DFT results

Within DFT-PBEsol, Ni2B (I4/mcm) (remark: without LO-TO splitting) is found to have a highest optical phonon frequency at Γ of 500 cm^-1.
Within DFT-r2SCAN, TaCr2SiC4 (P3m1) (at 4.5 GPa) (remark: without LO-TO splitting) is found to have a highest optical phonon frequency at Γ of 745 cm^-1.
L21 ScCu2In was studied in DFT-r2SCAN (remark: without LO-TO splitting), where its highest optical phonon frequency at Γ equals 236 cm^-1.
Sn3GeO8 (P-4m2) (+2% biaxial strain in the (110) plane, other dimensions held) was studied in DFT-r2SCAN (remark: without LO-TO splitting), where its highest optical phonon frequency at Γ equals 748 cm^-1.